Calculated properties

Calculations on an Ar interstitial (Arᵢ) in disilicon dinitride oxide [Cmc2₁, no. 36] with r²SCAN yield a net atomic charge of Ar from Bader analysis, defect charge state 0 of -0.05 e.
Calculations on an Ar interstitial (Arᵢ) in hexagonal lanthana with r²SCAN (remark: the guest may have taken a host atom's site) yield a net atomic charge of Ar from Bader analysis, defect charge state +2 of -0.05 e.
Calculations on an Ar interstitial (Arᵢ) in InAl₇N₈ [Cm, no. 8] (alloy with ordered site occupancies) with r²SCAN yield a net atomic charge of Ar from Bader analysis, defect charge state +2 of -0.01 e, a net atomic charge of Ar from Bader analysis, defect charge state +1 of -0.15 e and a net atomic charge of Ar from Bader analysis, defect charge state 0 of -0.22 e.
With r²SCAN, we obtain for an Ar interstitial (Arᵢ) in m-zirconium dioxide a net atomic charge of Ar from Bader analysis, defect charge state +2 of -0.04 e, a net atomic charge of Ar from Bader analysis, defect charge state 0 of -0.06 e and a net atomic charge of Ar from Bader analysis, defect charge state -1 of -0.10 e.
Calculations on an Ar interstitial (Arᵢ) in zinc-blende GeSi with r²SCAN yield a net atomic charge of Ar from Bader analysis, defect charge state 0 of -0.22 e.